Al7BN8 (Cm), Cd on B's site, an ordered alloy | DD-RSH-CAM | d_min(Cd–N), q = -3 2.19 Å | off-center displacement of Cd (charge state -3) 0.06 Å